First-principles data

GST124 (GeSb2Te4) (Pnma, No. 62) was studied in HSE06 hybrid DFT, where its calculated minimum direct energy gap equals 0.26 eV. Zr3Al2 (P4_2/mnm, No. 136) was studied in GGA-PBEsol, where its mean atomic volume equals 19.9 A^3/atom. The (100) surface of CoCrB2O6 (C2/c, No. 15) was studied in r2SCAN+U, where its surface formation energy equals 0.89 J m⁻². Within r2SCAN+rVV10, Mg6(NO3)(OH)7F4 (P2_1, No. 4) is found to have a heat of formation of -2.16 eV atom⁻¹. Within r2SCAN meta-GGA, TlMgBO3 (P213) is found to have a density of 5.77 g cm⁻³, a ΔE vs. competing phases of 62 meV/atom and a cohesive energy of the solid of 5.35 eV atom⁻¹. Zn5BeSe4Br4 (Cmm2, No. 35) was studied in HSE06 hybrid DFT, where its heat of formation equals -0.95 eV atom⁻¹. Within r2SCAN meta-GGA, CAS2 (CaAl2Si2O8) (P-3c1, No. 165) is found to have a largest principal value of the lattice thermal conductivity tensor at room temperature calculated with the r²SCAN functional of 10.99 W m⁻¹ K⁻¹. Within r2SCAN meta-GGA, the (01-12) surface of Y2Cu3Zn8Al6 (R-3m, No. 166) is found to have a surface formation energy of 1.33 J m⁻². Within HSE06 hybrid DFT, Sr2Te7O16 (C2, No. 5) is found to have a calculated minimum direct energy gap of 4.26 eV, a calculated band gap in the presence of spin-orbit coupling of 3.97 eV, a density of 5.11 g cm⁻³ and a ΔE vs. competing phases of 55 meV/atom. SrGa2N2 (R-3m) was studied in r2SCAN with the gap of HSE06, with independent particles, where its thin-film extinction coefficient (k) at λ = 193 nm equals 1.76 and its film n at 193 nm equals 2.41. Na2WO3(TeO3) (P2_13, No. 198) was studied in HSE06 hybrid DFT, where its heat of formation equals -1.75 eV atom⁻¹. Within r2SCAN meta-GGA, the (110) surface of Pb2TiO4 (P42/mbc) is found to have a surface formation energy of 0.38 J m⁻². RbCrTiV2O8 (Cm) (double counting: following, kelvin: 600) was studied in r2SCAN+DMFT at 600 K, paramagnetic, where its DMFT long-time local moment along one axis in the paramagnetic state, maximum over sites equals 2.88 μ_B and its largest DMFT instantaneous on-site magnetic moment (z component) equals 3.03 μ_B. The (101) surface of BaSi(PO4)2 (C2/m) was studied in r2SCAN meta-GGA, where its surface formation energy equals 0.78 J m⁻². Within Boltzmann equation in PET-MAD, on a structure that the potential relaxed and DFT didn't, delafossite copper indium oxide (R-3m, No. 166) (temperature: 300, grain: 50) is found to have an average lattice thermal conductivity at room temperature for a grain size of 50 nm (BTE, machine-learning potential) of 8.35 W m⁻¹ K⁻¹. Within HSE06 hybrid DFT, Be3MoN4 (P-43m, No. 215) is found to have a magnetization M of 0.00 μB/atom.